Computed values

| compound | space group | method | mean atomic volume of the MLFF-optimized structure [Å³/atom] | formation energy ΔE_f with structures relaxed and evaluated by a machine-learned interatomic potential [eV atom⁻¹] | ML-potential decomposition energy (negative if stable, all structures relaxed with the same potential) [meV/atom] |
|---|---|---|---|---|---|
| orthorhombic W3Ge2 | Pmma | the learned potential PET-MAD, at its own relaxed structure and not DFT's | 19.04 | 0.105 | 105 |